Simulation summary

## B2 lanthanum arsenide
DFT (LDA) results
density of states within about 0.2 eV of the Fermi level: 0.535 states/eV per atom
mean Fermi velocity: 3.370 10⁵ m/s